Simulation summary

Compound  Symmetry  Functional  DOS within ~0.4 eV of E_F [states/eV per atom]
HfRh2Zn  Immm, #71  OFR2  0.276